First-principles data

amorphous InGaZnO4 of low density (4.75 g/cm³) by HISS (remark: a learned potential made the glass; larger cells give narrower gaps) → calculated E_g (incl. band tails) 3.47 eV
reaction cyclo[C(C)CCHC(CC)CHCH]* → CCHC(CC)CHCHCC* on Ru(0001) precovered with 9.8 O per nm², supercell area of 1.02 nm² by RPBE//rev-vdW-DF2 (remark: the layer rearranges into a higher form than its reference, and a lower one may exist; an adsorbed state may be short-lived) → reverse activation barrier from the adsorbed product 0.95 eV